DFT results

URbTe$_2$Cl in P2$_1$/m
functional: r2SCAN+rVV10
J$_s$: 0.12 T

NpCs$_2$O$_2$F$_4$ in C2/m
functional: r2SCAN+U
J$_s$: 0.064 T

V6FeAl in Amm2
functional: r²SCAN
J$_s$: 0.026 T
Fermi-level spin polarization: 7 %

cadmium iron oxide (Cd$_2$Fe$_3$O$_8$) in C2
functional: r2SCAN+U
J$_s$: 0.15 T

C$_{12}$H$_9$GdN$_2$O$_8$ in Cc
functional: r2SCAN+rVV10
J$_s$: 0.25 T

Fe$_7$CoSr$_7$BaO$_{24}$ in R3m
functional: r2SCAN+U
J$_s$: 0.78 T
Fermi-level spin polarization: 86 %

Cs2ThPu3O12 in C2/m
functional: r²SCAN
J$_s$: 0.21 T

W$_2$Mn$_3$Co intermetallic in R$\bar{3}$m
functional: r²SCAN
J$_s$: 0.32 T
Fermi-level spin polarization: -26 %

lanthanum nickel ruthenium silicide (La$_4$Ni$_3$RuSi$_4$) in P$\bar{4}$m2
functional: r²SCAN
J$_s$: 0.023 T
Fermi-level spin polarization: 19 %

potassium gadolinium cobalt oxide (KGdCoO$_3$) in Cmcm
functional: r2SCAN+U
J$_s$: 0.47 T

lanthanum yttrium neptunium oxide (LaYNpO$_6$) in P$\bar{3}$1c
functional: r2SCAN+U
J$_s$: 0.082 T

Ag7CuF12 in R-3
functional: r²SCAN
J$_s$: 0.16 T
Fermi-level spin polarization: -100 %